Computed values

Q: What does PBEsol give for InAlO₃ (space group R32, #155) (biaxially strained by +1.6% in the (112̄0) plane)?
A: The atomic volume is 11 Å³/atom.

Q: What does PET-OMat-S (machine-learned potential) give for Ti₃Nb₂Cu₅ (space group P3m1, #156)?
A: The formation enthalpy is 0.1 eV per atom.

Task: estimate the PBE result for ZrW₃Si₈ (space group Amm2, #38) (fixed ZrTi₃Si₈ cell).
Answer: N(E) within ~0.4 eV of E_F 0.478 states/eV per atom

Task: estimate the r2SCAN result for WTi₂NbS₈ (space group P6̄m2, #187) (remark: doubtful: the average over energy may be far from the value at the Fermi level itself, and can even change the other way).
Answer: N(E) within ~0.4 eV of E_F 0.349 states/eV per atom

Q: What does r2SCAN give for δ′-Ti2N (space group I41/amd) (-0.5% biaxial strain in the (100) plane)?
A: The N(E) within ~0.2 eV of E_F is 0.420 states/eV per atom.

Q: What does PBEsol give for FePtCo₆ (space group P4/mmm, #123) (+3.6% [001]/[100] shear strain)?
A: The magnetization M is 1.6 Bohr magnetons per atom.

Task: estimate the rev-vdW-DF2 result for FeBrI (space group R3m, #160).
Answer: N(E) within ~0.4 eV of E_F 0.980 states/eV per atom and largest local spin magnetic moment μ_spin 3.387 μ_B

Q: What does PBEsol give for RbMgBO₃ (space group P6₃/mmc, #194)?
A: The CBM effective mass is 0.41 m_e.